Calculated properties

We ran CCSD(T)-corrected RPA+rSE//r²SCAN+rVV10 on HfCl4 on alpha-cristobalite SiO2(101) bearing 4.9 surface Si-H bonds per nm² (associative (non-dissociative) adsorption at 0.61 nm⁻²) (remark: not checked against measurements) and found that its energy of adsorption, negative when adsorption is favorable is -0.37 eV.